Simulation summary

- Ga4SbAs3 (P2221): HSE06 calculated direct gap Eg^dir 1.02 eV [lab value: GaAs0.75Sb0.25 (alloy, F-43m): band gap 1.08 eV (film, 300 K, photoemission)]
- Na₂Sc₄Pd₅ (I4/mmm): r²SCAN+rVV10 atomic volume 19.6 Å^3/atom